{"formula": "La₂Rh₅ZnB₂", "sg": "P4/mbm, No. 127", "xc": "r²SCAN", "interband ε2 (3 eV)": 13, "interband ε2 (5 eV)": 12}
{"formula": "CaY₂Pt₉", "sg": "R3̄m, No. 166", "xc": "r²SCAN", "absorption of a small sphere in water (400 to 700 nm) [μm²/μm³]": 15, "absorption of a small sphere in water (700 to 1350 nm) [μm²/μm³]": 4.6}